At the PBEsol on rescaled r2SCAN geometries level, the bound H–vacancy pair, with the vacancy on the C site, in zirconium(IV) carbide (ZrC) in Fm$\bar{3}$m, No. 225 (remark: not checked against measurements) shows a log₁₀ c$_{v}$ for 50% H trapping at 100 °C (c$_{v}$ in vacancies per host atom) of -23.8, a log₁₀ c$_{v}$ for 50% H trapping at 400 °C (c$_{v}$ in vacancies per host atom) of -13.1 and a log₁₀ c$_{v}$ for 50% H trapping at 800 °C (c$_{v}$ in vacancies per host atom) of -8.3.